DFT results

DFT-r2SCAN predicts that the neutral I_Br defect in Na3BrI2 (space group Immm, no. 71) (supercell size: 30 atoms) has an average outward displacement of the defect's nearest neighbors of 0.125 Å and a largest displacement of a host atom of 0.127 Å. DFT-PBEsol predicts that the neutral V_As defect (site 2 of 2) in In5N2PAs2 (space group Cm, no. 8) (supercell size: 30 atoms) has an average outward displacement of the defect's nearest neighbors of -0.456 Å and a largest displacement of a host atom of 0.681 Å. DFT-r2SCAN gives the neutral V_As defect (8-fold site) in Sr2Ag4SbAs3 (space group P-4m2, no. 115) (supercell size: 30 atoms) an average outward displacement of the defect's nearest neighbors of 0.012 Å and a largest displacement of a host atom of 0.134 Å. DFT-r2SCAN predicts that a neutral Ta-on-Nb antisite (site 1 of 2) in TaNb2WP4 (space group Pmm2) (32-atom cell) has an average outward displacement of the defect's nearest neighbors of -0.003 Å and a largest displacement of a host atom of 0.004 Å. DFT-PBEsol predicts that a neutral Co vacancy (next to 4 Co, 6 Ni and 2 Ru) in RuCo4Ni3 (space group Pmmm) (32-atom cell) has an average outward displacement of the defect's nearest neighbors of -0.021 Å and a largest displacement of a host atom of 0.082 Å. DFT-r2SCAN gives the neutral Cu_Sn defect in CuSnBiSe3 (space group P2_1/m, no. 11) (supercell size: 24 atoms) an average outward displacement of the defect's nearest neighbors of -0.006 Å and a largest displacement of a host atom of 0.333 Å. DFT-r2SCAN predicts that the neutral V_Nb defect (site 1 of 2) in HfTa3Nb2N6 (space group P3m1, no. 156) (supercell size: 48 atoms) has an average outward displacement of the defect's nearest neighbors of 0.042 Å and a largest displacement of a host atom of 0.087 Å. DFT-r2SCAN predicts that the neutral V_Al defect in WMo2Al (space group Fm-3m, no. 225) (supercell size: 32 atoms) has an average outward displacement of the defect's nearest neighbors of -0.187 Å and a largest displacement of a host atom of 0.187 Å. DFT-r2SCAN predicts that the neutral Sb_As defect (site 5 of 6) in Ga7As6Sb (space group Cm, no. 8) (supercell size: 42 atoms) has an average outward displacement of the defect's nearest neighbors of 0.130 Å and a largest displacement of a host atom of 0.131 Å. DFT-r2SCAN predicts that the neutral Ir_Ti defect in CaTi2IrO8 (space group Cmmm, no. 65) (supercell size: 24 atoms) has an average outward displacement of the defect's nearest neighbors of -0.023 Å and a largest displacement of a host atom of 0.069 Å. DFT-r2SCAN predicts that the neutral V_Sr defect in Sr2IrN2 (space group I4/mmm, no. 139) (supercell size: 25 atoms) has an average outward displacement of the defect's nearest neighbors of 0.202 Å and a largest displacement of a host atom of 0.251 Å. DFT-r2SCAN gives the neutral V_Sc defect (next to 5 Ga and 2 Ge) in Sc4Ga3Ge (space group Pmm2, no. 25) (supercell size: 32 atoms) an average outward displacement of the defect's nearest neighbors of -0.042 Å and a largest displacement of a host atom of 0.131 Å.